{"compound": "Si0.5Ge0.5(100)-(2×1), with one Cl on each dimer atom", "system": "recoil ejection of SiCl from the surface, kick 25° from the outward normal at a random open azimuth to the group SiCl as a whole, which has 3 Si-Ge bonds to the surface and whose Si lies 2.03 Å below the highest atom, 1.22 nm² cell at 0 K, one trajectory after a recoil of 7.851 eV", "method": "r2SCAN molecular dynamics", "force pulling the SiCl back (at 135.42 fs) [eV/Å]": 0.50, "force pulling the SiCl back (at 165.8 fs) [eV/Å]": 0.37, "force pulling the SiCl back (at 200.35 fs) [eV/Å]": 0.19, "force pulling the SiCl back (at 235.75 fs) [eV/Å]": 0.11}